Computed values

Ti5V7 in P-3m1, (10-10) surface, 8.6 Å film by hybrid DFT (HSE06) (remark: doubtful: it includes the strain energy of another functional's geometry) => specific surface energy 1.8 J m-2